Simulation summary

PrRhNiGeSb (P4/nmm, No. 129), at the lattice parameters of PrRhNiSnSb by PBEsol+DMFT => largest paramagnetic-state d-shell local moment at long times 0.107 μ_B, highest instantaneous on-site magnetic moment of the d electrons 1.189 μ_B, quasiparticle mass enhancement 1/Z 1.147
TiVIr6 (P-6m2, No. 187), pressure: 20 GPa by r2SCAN => density of states within about 0.2 eV of the Fermi energy 0.484 states/eV per atom
NOCl (Pnma, No. 62), pressure: 4 GPa by PBEsol+D3(BJ) => theoretical band gap 1.61 eV
AuPd4In (Cmmm, No. 65) by r2SCAN+rVV10 => E_f -0.34 eV atom⁻¹
CeYLi4In2 (P4/mmm, No. 123), at the lattice parameters of CeYAg4In2 by PBEsol (remark: doubtful) => magnetic moment per atom 0.12 μ_B/atom
WRu3CoSi5 (P4mm, No. 99) by PET-OMat-S (machine-learned potential) => E_f -0.41 eV atom⁻¹
InAg6Al (P4/mmm) by SevenNet-l3i5 (machine-learned potential) => lowest zone-center optical phonon frequency (negative if imaginary) 40.05 cm^-1
HfTa4C4P (I4/mmm, No. 139) by MACE-MPA-0 (machine-learned potential) (remark: without LO-TO splitting) => ω_max(Γ) 621 cm^-1
La3Rh4Ge4 (Immm) by r2SCAN => density of states within about 0.4 eV of the Fermi energy 0.519 states/eV per atom
ZrTaHf6 (Amm2, No. 38) by MACE-MPA-0 (machine-learned potential) (remark: doubtful: it relaxed to a cell whose proportions differ from the given one's by over 8%) => lowest zone-center optical phonon frequency (negative if imaginary) -31.50 cm^-1
LiInGeSe4 (I-4, No. 82) by WC => elastic tensor component C13 25.68 GPa, elastic tensor component C33 45.46 GPa, elastic tensor component C44 23.43 GPa, νH 0.275, longitudinal sound velocity vl (polycrystalline) 3.276 km/s, polycrystalline transverse sound velocity 1.825 km/s
CrRhPtPd (P4mm, No. 99), +3% (100) biaxial strain, out-of-plane dimension fixed by PBEsol+DMFT => theoretical band gap 0.00 eV
wurtzite InSb (P63mc, No. 186), shear strain of +2.25% between the [11-20] and [0001] directions by BLYP => energy relative to the unstrained structure 0.876 meV/atom, σ_shear 0.310 GPa
Mo4W5 (C2/m), -3% biaxial strain in the (001) plane by r2SCAN => cell volume per atom 15.3 Å³/atom
Rb2TaBr6 (Fm-3m, No. 225), at the lattice parameters of Cs2TaBr6 by PET-MAD-S 1.6 (machine-learned potential) => longitudinal sound velocity vl (polycrystalline) 1.953 km/s, polycrystalline transverse sound velocity 1.156 km/s, ΘD (elastic) 116.7 K
Mg2In4AlZnSn4 (I222, No. 23), under biaxial strain of -1.5% in the (010) plane by LDA => density of states within about 0.4 eV of the Fermi energy 0.376 states/eV per atom